First-principles data

B2GP-PLYP-D3(BJ)//ωB97X-D3(BJ) gives the gas-phase ion-pair formation e⁻ + nPrCOOH → CH2C(O)OH⁻ + C2H5⁺ + e⁻ (parent molecule: butyric acid) (remark: not checked against measurements) a thermochemical threshold energy at 0 K of 9.90 eV. RPBE at r²SCAN's lattice gives a vacancy–H defect pair (V<sub>O</sub>–H<sub>i</sub>) in rutile SnO<sub>2</sub> [P4<sub>2</sub>/mnm] (charge +1, C2v symmetry, local vibrational mode: the 2nd highest of 3) (remark: the H fills the vacancy) a harmonic wavenumber of 884 cm-1.